r2SCAN+rVV10 predicts that In17NbSe27 (space group P1) has a formation energy of -0.66 eV/atom.